hexagonal CaPt [P6$_{3}$/mmc, hexagonal]; DFT (r2SCAN); mean interband ε2 from 800 to 2500 nm: 5.9
D019 Ti$_{3}$Al; DFT (r2SCAN); mean interband ε2 from 800 to 2500 nm: 46
hexagonal Ni [P6$_{3}$/mmc, hexagonal]; DFT (r2SCAN); mean interband ε2 from 800 to 2500 nm: 44
tetragonal Zr$_{2}$WIn [P4/mmm, tetragonal]; DFT (r2SCAN); mean interband ε2 from 800 to 2500 nm: 24
orthorhombic Y$_{2}$NiRuAl [Imm2, orthorhombic]; DFT (r2SCAN); mean interband ε2 from 800 to 2500 nm: 34
WCr [Imma]; DFT (r2SCAN); mean interband ε2 from 800 to 2500 nm: 48
orthorhombic LaYNiIr [Amm2, orthorhombic]; DFT (r2SCAN); mean interband ε2 from 800 to 2500 nm: 30
orthorhombic NbPtAu [Cmcm, orthorhombic]; DFT (r2SCAN); mean interband ε2 from 800 to 2500 nm: 31